Simulation summary

According to HSE06, double perovskite Ba2ScNbO6 in Fm-3m, no. 225 has a net magnetic moment of 0.0 μB/atom.

At the r²SCAN level, Sr4NiPd3B4N4 in Pccm shows a net magnetic moment of 0.0 μB/atom.

At the HSE06 level, α-sodium aluminate in R-3m, no. 166 shows a net magnetic moment of 0.0 μB/atom.

According to r²SCAN, cubic Cs2KLuH6 in Fm-3m, no. 225 has a net magnetic moment of 0.0 μB/atom.

At the r2SCAN+rVV10 level, orthorhombic NaBa4Sb3 in Pnma, no. 62 shows a net magnetic moment of 0.0 μB/atom.

At the HSE06 level, monoclinic BaGeSiO5 in P2_1/m, no. 11 shows a net magnetic moment of 0.0 μB/atom.

According to rev-vdW-DF2, B-niobium pentoxide has a net magnetic moment of 0.0 μB/atom.

According to r²SCAN, trigonal Ca2YB2N4Cl in P-3m1, no. 164 has a net magnetic moment of 0.0 μB/atom.

At the r²SCAN level, CaGe2S5 in Cmce shows a net magnetic moment of 0.0 μB/atom.

According to r²SCAN, hexagonal ScAg3In2 in P-62m, no. 189 has a net magnetic moment of 0.0 μB/atom.

At the HSE06 level, KSi in P-43n shows a net magnetic moment of 0.0 μB/atom.

At the r2SCAN+U+rVV10 level, monoclinic CuP2O6 (copper metaphosphate) in C2/c, no. 15 shows a net magnetic moment of 0.0 μB/atom.

At the r²SCAN level, orthorhombic MnFe4Co6Si in Immm, no. 71 shows a net magnetic moment of 2.1 μB/atom.

According to r2SCAN+rVV10, chalcopyrite lithium gallium selenide has a net magnetic moment of 0.0 μB/atom.

At the r2SCAN+rVV10 level, triclinic LiCa2I2Cl2F in P-1, no. 2 shows a net magnetic moment of 0.0 μB/atom.

According to r²SCAN, rhombohedral Ba3Ir2O9 in R-3m, no. 166 has a net magnetic moment of 0.0 μB/atom.